Computed values

VWGe [P-62m] by GGA-PBEsol -> lowest optical phonon at the zone centre (negative if imaginary) 74.83 cm⁻¹, resistivity from phonons at 300 K (in the basal plane) 214.6 μΩ cm, resistivity from phonons at 300 K (along c) 88.66 μΩ cm, electron-phonon coupling constant λ 0.697, electrons' mean free path at 300 K 1.590 nm
B4PAsSb2 [R3m] by GGA-PBEsol -> lowest optical phonon at the zone centre (negative if imaginary) 81.03 cm⁻¹
LaMg2Cu2 [I4/mmm] by HSE06 -> lowest optical phonon at the zone centre (negative if imaginary) 100.9 cm⁻¹
A-type yttrium oxide [P-3m1] by GGA-PBEsol -> lowest optical phonon at the zone centre (negative if imaginary) 140.1 cm⁻¹, mean electronic relative permittivity 4.503, long-wavelength refractive index (mean over directions) 2.122, birefringence (extraordinary less ordinary index) -0.042 [measured: Y2O3 (Ia-3): electronic permittivity = 3.7 (from n squared), refractive index = 1.92 (average index)]
wurtzite AlP [P63mc], -1.6% biaxial strain in the (0001) plane by GGA-PBEsol -> lowest optical phonon at the zone centre (negative if imaginary) 96.56 cm⁻¹, mean lattice thermal conductivity at 300 K 75.28 W/(m K), lattice thermal conductivity across the c axis at 300 K 75.19 W/(m K), lattice thermal conductivity along the c axis at 300 K 75.48 W/(m K), mean lattice thermal conductivity at 300 K with a single isotope of each element 75.28 W/(m K) [measured: unstrained AlP (F-43m): thermal conductivity = 0.9 W/(cm K) (300 K); unstrained AlP (cubic, F-43m): thermal conductivity = 92 W/(m K); unstrained AlP (zincblende, F-43m): thermal conductivity = 0.9 W/(cm K)]
Y3InN [Pm-3m], keeping the Sc3InN lattice by r²SCAN -> lowest optical phonon at the zone centre (negative if imaginary) 161.3 cm⁻¹
Na4BaP2 [R-3m], keeping the Na4RaP2 lattice by PET-MAD-S 1.6 (machine-learned potential) -> lowest optical phonon at the zone centre (negative if imaginary) 61.78 cm⁻¹
CrB-type scandium monosilicide [Cmcm], uniaxial strain ∥ [010]: -2% by HSE06 -> lowest optical phonon at the zone centre (negative if imaginary) 197.9 cm⁻¹
LuScAl4S8 [C2/m] by HSE06 -> lowest optical phonon at the zone centre (negative if imaginary) 88.32 cm⁻¹
LaBiO4 [I41/a], keeping the LaSbO4 lattice by GGA-PBEsol -> lowest optical phonon at the zone centre (negative if imaginary) 22.69 cm⁻¹
Bi3O4Br [P4/mmm] by LDA -> lowest optical phonon at the zone centre (negative if imaginary) 57.60 cm⁻¹, mean electronic relative permittivity 6.866, long-wavelength refractive index (mean over directions) 2.620, birefringence (extraordinary less ordinary index) -0.182
MgAl2GeN4 [Pm] by GGA-PBEsol -> lowest optical phonon at the zone centre (negative if imaginary) 164.8 cm⁻¹, mean electronic relative permittivity 4.923, long-wavelength refractive index (mean over directions) 2.219